DFT results

Within r²SCAN-L, MnFe4 (space group I4/mmm) is found to have an enthalpy of formation of 0.04 eV per atom.
A 2D sheet of trigonal ZnB2C8N8 (space group P-3m1, No. 164) (1-layer slab) was studied in LDA (remark: doubtful: it includes the strain energy of another functional's geometry), where its enthalpy of formation equals 0.32 eV per atom.